Simulation summary

FeIrLiMnPt2 (P4/mmm) was studied in r²SCAN (remark: the magnetic order is undecided), where its net magnetization equals 0.6 μ_B/atom.
B4CGeO6 (F-43m) was studied in r²SCAN, where its net magnetization equals 0.0 μ_B/atom.
Within r²SCAN, Tl4TiO4 (I-4) is found to have a net magnetization of 0.0 μ_B/atom.
Sc2Te5V (C2/m) was studied in HSE06+D3, where its net magnetization equals 0.0 μ_B/atom.
Ag2O2Sr (I41/amd) was studied in r²SCANh, where its net magnetization equals 0.0 μ_B/atom.
H2HfMn2 (I-4) was studied in r²SCAN, where its net magnetization equals 0.0 μ_B/atom.
O24Sb7Y9 (R3m) was studied in r²SCAN, where its net magnetization equals 0.0 μ_B/atom.
AlAs4Mn3Mo (Cmc21) was studied in r²SCAN+rVV10 (remark: the magnetic order is undecided), where its net magnetization equals 1.2 μ_B/atom.